Simulation summary

Compound, Space group, Case, Theory, Strain energy per atom [meV atom⁻¹], Average of the two in-plane principal stresses (tension taken as positive) [GPa]
ZrTi2Pt3Si3, "P3m1, no. 156", (0001)-plane biaxial strain: -1%, PBEsol, 3.430, -3.205
Al2NP, "P3m1, no. 156", (0001)-plane biaxial strain: -0.5%, BLYP, 0.523, -1.011